Q: What does DFT (PBE) give for cubic TlI (Fm-3m) (+1% biaxial strain in the (001) plane, other dimensions held)?
A: The strain-induced change in total energy is 0.976 meV/atom and the mean in-plane stress σ_∥ (positive = tensile) is 0.335 GPa.

Task: estimate the PBE+U result for cubic YMg4Ca (F-43m).
Answer: V/N 27.0 Å3/atom